Within RPBE//r2SCAN+rVV10, the etch step (*O)Si(OH)3 + H2O(g) + NH3(g) → *OH + NH3(g) + Si(OH)4(g) (H2O breaking the last Si-O back bond, with NH3 as the proton's relay; once the site has reacted with 2 H2O) on (101) surface of α-cristobalite SiO2 with a single-silanol density of 4.9 nm⁻² (cell area 1.63 nm²) (remark: r2SCAN+rVV10 missed its lab check on barriers) is found to have an activation energy Ea with respect to the adsorbed reactant state of 1.41 eV, an E(TS) − E(separated reactants) of 0.77 eV, a back-reaction barrier from an intermediate of 1.19 eV and a maximum energy increase from any state to any later state along the reaction path, counting desorption of 1.52 eV. Within RPBE//r2SCAN+rVV10, the etch step (*Si)SiF3 → *SiF + SiF2(g) (SiF2 leaving; once the site has reacted with 2 F2) on Si(111) with one F bonded to every outermost Si atom (1.15 nm² supercell) (remark: r2SCAN+rVV10 missed its lab check on barriers; an adsorbed atom starts beneath the surface; the saddle may be that of another motion) is found to have an activation energy Ea of 1.54 eV, a transition-state energy relative to the adsorbed products of 0.39 eV and a highest overall barrier between any state and a later state, with the desorption step counted of 1.68 eV.